First-principles data

| Formula | Space group | Functional | Magnetization M [μB/atom] |
|---|---|---|---|
| InO(NO3) | P21/c | rev-vdW-DF2 | 0.0 |
| LiRe2Al | P4mm | DFT-PBEsol | 0.0 |
| LaCa3Sb3 | R-3, No. 148 | r2SCAN+rVV10 | 0.0 |
| CaLa2SnO6 | P21/c | r2SCAN+rVV10 | 0.0 |